DFT results

1. VCo2Si3(11-20) surface in R3m, #160, film thickness 3.7 Å: r2SCAN DOS within ~0.2 eV of EF 0.688 states/eV per atom
2. ScZr2Fe(110) surface in Pnma, #62, film thickness 7.7 Å: LDA DOS within ~0.2 eV of EF 1.171 states/eV per atom
3. PdNi5 in P-62m, (10-10) surface, 7.5 Å film: HSE12s DOS within ~0.2 eV of EF 0.258 states/eV per atom, spin polarization P close to the Fermi level 19.76 %, maximum atom-resolved spin moment 1.041 μ_B
4. BaPd2InGe(100) surface in P4/nmm, #129, film thickness 9.0 Å: WC (remark: doubtful) DOS within ~0.2 eV of EF 0.741 states/eV per atom